## Ce2MnO2Te2 (space group C2/m)
DFT-HSE06 results
calculated direct band gap: 2.00 eV

## LiTl2LaBr6 (space group P2_1/c)
r2SCAN+rVV10 results
number of electrons in occupied 4p states per Br atom: 5.4
VBM-referenced center of mass of the occupied Br 4p partial DOS: -1.47 eV

## Pd2Pt6In (space group C2/m)
DFT-r2SCAN results
Re εr at 633 nm wavelength: -16
ε″(633 nm): 20

## BWO (space group P4_2/mnm)
DFT-r2SCAN results
number of electrons in occupied 6s states per Bi atom: 1.8
VBM-referenced center of mass of the occupied Bi 6s partial DOS: -8.48 eV
number of electrons in occupied 6p states per Bi atom: 1.2
VBM-referenced center of mass of the occupied Bi 6p partial DOS: -4.55 eV
number of electrons in occupied 5d states per W atom: 3.1
VBM-referenced center of mass of the occupied W 5d partial DOS: -4.91 eV